Calculated properties

At the DFT-r2SCAN level, Mg on Ga's site next to a vacancy of N in wurtzite GaN in P63mc (charge 0, atom: N with 3 Ga at 1.91 to 1.93 Å and 1 Mg at 2.00 Å, 2.0 Å from the defect) (remark: the vacancy's electrons may be shared out unevenly) shows a ground-state q_Bader(N) of -1.74 e and a Bader charge difference Δq of N (defective minus pristine crystal) of -0.13 e. At the PBE0-D3(BJ)//ωB97X-D3(BJ) level, the gas-phase EI fragmentation pathway PbO₂ + e⁻ → PbO + O⁺ + 2e⁻ (remark: not checked against measurements) shows a thermochemical reaction threshold ΔE(0 K) of 15.48 eV. At the scalar-relativistic PBE0 level, an isolated K⁰–Bi⁰ atom pair (lowest electronic state found, relative to the separated-atom limit) (remark: not checked against measurements; lacks spin-orbit coupling, which matters here) shows an interaction energy ΔE_int at 1.8 Å of 10.80 eV, an interaction energy ΔE_int at 2 Å of 5.413 eV, an interaction energy ΔE_int at 2.2 Å of 2.795 eV, an interaction energy ΔE_int at 2.4 Å of 1.135 eV, an interaction energy ΔE_int at 2.6 Å of 0.127 eV and an interaction energy ΔE_int at 2.8 Å of -0.529 eV. According to DFT-r2SCAN, the Σ29 (730)[001] symmetric tilt grain boundary in bcc Fe (remark: this method missed its lab check; r2SCAN probably overstates its magnetism) has a grain boundary energy of 1.525 J m⁻² and an excess volume per unit area of 0.37 Å. According to r²SCAN+rVV10, WCl6 adsorbed on hydroxylated anatase TiO2(001), with 4.7 terminal OH per nm² (coverage 0.78 per nm², intact) (remark: the real surface's reconstruction is left out) has an adsorption-induced deformation energy of the surface of 0.02 eV, an adsorbate distortion energy of 0.02 eV, a ΔE_int of the deformed adsorbate and slab of -0.60 eV and a dispersion component of the adsorption energy from the nonlocal correlation functional of -0.40 eV. At the transition-state theory with Eckart tunneling on PW6B95-D3(BJ)//ωB97X-D3(BJ) level, the gas-phase conversion of RuF₅ to Ru(NH₂NH)F₄ via protonolysis by N₂H₄ with release of HF (remark: the same calculation in ωB97M-V missed its lab check on rates; in ωB97M-V at 300 °C it's limited by collisions, so only an upper bound; needs a change of spin, so may be far slower; overstated, as the saddle lies below the reactants) shows a log10 k_inf (quartet channel, T = 100 °C, k_inf in cm3 molecule-1 s-1) of -9.4, a log10 k_inf (quartet channel, T = 200 °C, k_inf in cm3 molecule-1 s-1) of -9.3, a log10 k_inf (quartet channel, T = 300 °C, k_inf in cm3 molecule-1 s-1) of -9.3 and a log10 k_inf (quartet channel, T = 400 °C, k_inf in cm3 molecule-1 s-1) of -9.2. At the DFT-HSE06 level, Hf₂Zn in #139 (cell and coordinates from the r²SCAN meta-GGA) shows an average carrier speed at the Fermi level of 5.66 ×10⁵ m/s. At the optB88-vdW//rev-vdW-DF2 level, splitting of chemisorbed SiHF₂ into adsorbed SiHF and a fluorine adatom on Si-terminated CoSi₂(111) (remark: the same calculation in rev-vdW-DF2 missed its lab check) shows an energy barrier for the surface reaction from the adsorbed initial state of 0.51 eV. According to DFT-r2SCAN, an O atom (bonded to 4 In; 3.22 Å from the defect) at interstitial H (charge +1; as a hydroxyl; nearest metals In at 2.7 Å, In at 2.8 Å, In at 2.8 Å, Ga at 3.0 Å and In at 3.2 Å) in amorphous In-Ga oxide (In:Ga = 3:1) (remark: such values missed their lab check; a learned potential made the glass; includes a lasting rearrangement of the glass) has a nuclear quadrupole coupling constant C_Q of ¹⁷O of 2.07 MHz and an electric field gradient asymmetry parameter of 0.53. According to r²SCAN+rVV10, atomic F on AlN(0001) with OH on 75% and H₂O on 25% of the top Al atoms (1.00 adsorbates per nm²) (remark: the slab has an unscreened polarization field; the surface is metastable, as it has a lower form; a bond of the surface opens) has an adsorption-induced deformation energy of the surface of 4.44 eV, a ΔE_int of the deformed adsorbate and slab of -6.61 eV, a dispersion component of the adsorption energy from the nonlocal correlation functional of -0.10 eV, an adsorption ΔZPE of 0.06 eV and a highest harmonic vibrational frequency of the adsorbate of 672 cm^-1. According to HSE06-D3(BJ)//r²SCAN+rVV10 with a CCSD(T) cluster correction, the etch step (*O)3SiF + CF4(g) → (*O)2SiF2 + *OCF3 (CF4 breaking the Si-O back bond) on amorphous SiO2 with 4.1 OH per nm² (at the Si that starts bonded to F at 1.56, O at 1.61, O at 1.62 and O at 1.63 Å, whose 1.63 Å bond breaks, 1.45 nm² cell) (remark: not checked against measurements; one patch of a glass that a learned potential made; one site of one small amorphous model; the surface is metastable, as it has a lower form) has a pre-reaction adsorption energy (negative = favorable) of -0.51 eV and a reaction energy from separated reactants to product of -1.65 eV. According to transition-state theory on rev-vdW-DF2//r²SCAN+rVV10, the reaction MoCl5 → MoCl4* + Cl* at a full inhibitor layer of bis(dimethylamino)dimethylsilane (bound by SiMe2(NMe2)2 + H* → SiC4H12N* + C2H7N; 1.8 per nm²), less one molecule per cell, on amorphous Al₂O₃ surface with an OH density of 7.2 nm⁻² (1.11 nm² supercell, gas pressure 10 Pa) (remark: not checked against measurements; one patch of a glass that a learned potential made; the slab has a lower form; with estimated vibrations) has a base-10 logarithm of the unimolecular rate constant from the adsorbed state in s⁻¹ at 400 °C of 4.9. At the ωB97M-V//ωB97X-D3(BJ) level, the gas-phase dissociative electron attachment e⁻ + GaHFCl → GaFCl⁻ + H (remark: not checked against measurements) shows a thermochemical reaction threshold ΔE(0 K) of 0.28 eV. At the DFT-r2SCAN level, Ge substituting for N in β-silicon nitride (3-fold Si-coordinated N site, mean distance 1.73 Å, total magnetic moment 1 μB for q = +2 and 0 μB for q = +1) (remark: one charge is never the lowest (negative U); one charge would lose its carrier to a band; such barriers missed their lab check, and real ones can be far lower) shows a classical barrier to hole trapping by the defect in charge state +1, from configuration-coordinate curves of 0.29 eV. According to r²SCAN+rVV10, Si₅H₁₂ adsorbed on the bare (111) facet of Cu (molecularly adsorbed at 1.14 per nm²) (remark: partly dissociated, with a bond stretched by over 18%; at best metastable, as a reacted form is lower in r2SCAN+rVV10; some Bader basins are ill defined) has a net Bader charge of the adsorbate of 0.10 e. At the DD-r²SCAN level, Tc substituting for Hf in m-hafnium oxide (lowest-energy structure taken separately for each charge) (remark: the supercell may bias an open shell's anisotropy; not checked against measurements) shows a P_min (q = -1, EF at VBM), lowest principal value of the elastic dipole tensor Pij (P > 0 for expansion) of -5.0 eV, an intermediate principal value of the elastic dipole tensor (positive = expansive) for charge state -1, Fermi level at the VBM of 2.3 eV and an elastic dipole tensor, max. principal value (q = -1, EF at VBM, > 0 for expansion) of 6.1 eV. According to DFT-r2SCAN, an O atom (bonded to 1 In and 3 Zn; 3.29 Å from the defect) at an O vacancy holding one H (charge -1; as H on metal; the missing O was bonded to 1 Ga and 2 Zn; nearest metals Ga at 1.8 Å, Zn at 2.0 Å, Zn at 2.6 Å, Zn at 3.2 Å and Zn at 3.7 Å) in amorphous phase of In-Ga-Zn-O with 1:1:2 cation stoichiometry (remark: such values missed their lab check; a learned potential made the glass; it may ionize in a larger cell; metals trap two of the electrons, and in HSE06 such forms are almost never as stable as charge +1; includes a lasting rearrangement of the glass) has a nuclear quadrupole coupling constant C_Q of ¹⁷O of 1.98 MHz and an electric field gradient asymmetry parameter of 0.58. According to ωB97M-V//ωB97X-D3(BJ), the gas-phase dissociation SnMe3(acac)⁻ → SnMe2(acac) + CH3⁻ (acac: acetylacetonato) (remark: not checked against measurements) has a 0 K dissociation energy of 2.99 eV. According to r²SCAN+rVV10, Er-doped polar orthorhombic Hf₀.₅Zr₀.₅O₂ (Pca2₁) with Er on 18.8% of cation sites and charge-compensating vacancies on 4.69% of O sites (fully relaxed Hf₁₃Zr₁₃Er₆O₆₁ supercell, one special quasi-random structure) (remark: the polar phase is strongly distorted; a more distorted form of the stress-free polar phase is lower) has a Born effective charge Z* of Er (average) of 3.90 e, a Born effective charge Z* of Hf (average) of 5.12 e, a Born effective charge Z* of Zr (average) of 5.26 e and a Born effective charge Z* of O (average) of -2.60 e. According to r²SCAN on r²SCAN+rVV10 geometries, a C atom (bonded to H and 2 C; one of 5 alike) of intact adsorbed aniline on bare C54-TiSi2(001) (coverage 0.64 per nm²) (remark: the thin slab distorts; the surface is metastable, as it has a lower form; a bond of the surface opens) has a Bader atomic charge q(C) in the electronic ground state of -0.02 e, a Bader atomic charge q(C) in the core-hole final state, hole charge counted of -1.29 e, an increase in the adsorbate's Bader electron population with the core hole (an overestimate of the charge transfer) of 0.79 and an initial-state ΔBE(C 1s) range across like atoms (max − min) of 0.11 eV. According to r²SCAN with a full core hole, an O atom (neighbours Ga at 1.85 Å (which has 4 O), Zn at 1.90 Å (4 O), Zn at 1.97 Å (5 O)) in amorphous phase of In-Ga-Zn-O with 1:2:1 cation stoichiometry (melt-quench model no. 3, without defects, 1 eV smearing, energy calibration from the experimental ZnO peak position) (remark: such values missed their lab check; a learned potential made the glass) has an O K-edge XANES onset energy at σ = 0.25 Mb of 532.06 eV, a normalized first moment of the O K-edge XAS spectrum over 528–548 eV of 538.54 eV, an energy of the 1st of 2 peaks in the oxygen K-edge X-ray absorption spectrum of 534.5 eV and an energy of the 2nd of 2 maxima in the oxygen K-edge X-ray absorption spectrum of 540.0 eV. At the RPBE//rev-vdW-DF2 level, the reaction TiHCpCl2* + H* → TiCpCl2* + H2* on Al-terminated Al3Ti(110) (remark: no saddle, and the path may rise further) shows a maximum energy along the proposed reaction path, relative to the separately adsorbed reactants of 0.73 eV. At the r²SCAN ΔSCF level, an In atom (neighbours O at 2.07, 2.10, 2.13, 2.15, 2.27 and 2.53 Å; nearest metal Zn at 3.10 Å) in amorphous phase of In-Ga-Zn-O with 2:3:1 cation stoichiometry (pristine structure from quench run 1) (remark: not checked against measurements; a learned potential made the glass) shows an indium 3d core-level binding energy minus its mean value in the film without defects of -0.49 eV. According to PBE0-D3(BJ) on r²SCAN+rVV10 geometries, one HF molecule in amorphous organosilicate dielectric (SiCOH) averaging 0.67 methyl groups per silicon atom (simulated as Si₂₇C₁₈O₄₅H₅₄) (remark: not checked against measurements; the glass is a bond-switching model) has a median lowest-site insertion energy E_ins (5 cells, free-gas reference, negative = bound) of -0.49 eV. At the DFT-r2SCAN level, calcium- and niobium-codoped wurtzite GaN, with 4.17% and 2.08% of cation sites occupied, respectively (fully relaxed Ga₄₅Ca₂NbN₄₈ supercell, one special quasi-random structure) (remark: not checked against measurements) shows a static relative permittivity εr normal to c at constant strain of 10.11 and a static dielectric constant along c at fixed strain of 11.33. According to PBE0-D3(BJ)//ωB97X-D3(BJ), the gas-phase dissociation BMe(OH)2 → BMe(OH) + OH (remark: not checked against measurements) has a BDE at 0 K of 6.13 eV. At the PBE0-D3(BJ) level, gaseous GeMe3(SiH3) shows a dipole moment μ of 1.04 D, an ε_HOMO of -7.46 eV, a theoretical HOMO/LUMO gap, ΔEH-L of 7.15 eV, an E_ZPE of 353.1 kJ/mol, an absolute entropy at 298 K (standard state) of 408 J/(mol K) and a calculated harmonic wavenumber of the strongest IR absorption band of 830 cm^-1. According to RPBE//r²SCAN+rVV10, the reaction HCl(g) → Cl(surface) + 1/2 H2(g) on initially bare W(110), after adsorbing 14.2 Cl per nm² (0.85 nm² cell) (remark: r2SCAN+rVV10 missed its lab check; a rebuilt layer, which a real surface needn't reach) has an average ΔE of reaction over the coverage range from zero to the present coverage of -0.64 eV. According to DFT-r2SCAN, a Zn atom (bonded to 4 O; 2.83 Å from the defect) at an O vacancy holding one H (charge +1; as H on metal; the missing O was bonded to 3 In; nearest metals In at 2.0 Å, In at 2.5 Å, Zn at 2.8 Å, In at 2.9 Å and In at 3.3 Å) in amorphous phase of In-Ga-Zn-O with 4:2:3 cation stoichiometry (remark: not checked against measurements; a learned potential made the glass; without the cell's charged background, about 0.2 eV higher per unit of positive charge; with the core hole its sign may differ) has a Zn 1s binding energy shift without final-state effects, relative to the Zn average in the defect-free film of -0.01 eV and a Zn 1s binding energy shift without final-state effects, relative to the same atom in the absence of the defect of 0.10 eV. According to TASK, oxygen vacancy near the a-HfO₂/a-InGa₃Zn₂O₈ interface (6.3 Å from interface 1 on the amorphous InGa₃Zn₂O₈ side) (remark: one site in one model; shallow levels aren't counted; a nearby site is lower; a lower state of another sort isn't counted; a lower structure may be missing) has a stable charge state at the VBM of amorphous InGa₃Zn₂O₈ of 2 e and an equilibrium charge state at EF = EC in a-InGa₃Zn₂O₈ of 0.00 e. At the G0W0@r²SCAN + r²SCAN relaxation energies level, P on O's site in α-quartz GeO2 in P3121 (remark: an unsure finite-size correction; the host's gap may be too narrow; not converged with the cell's size; not checked against measurements) shows a (3+/4+) charge transition level above the VBM of 1.26 eV. According to ωB97M-V//ωB97X-D3(BJ), the gas-phase dissociation Ru(CO)3(py)⁺ → Ru(CO)3⁺ + pyridine (py: pyridine) (remark: not checked against measurements; far from the other functionals) has a 0 K dissociation energy of 2.54 eV.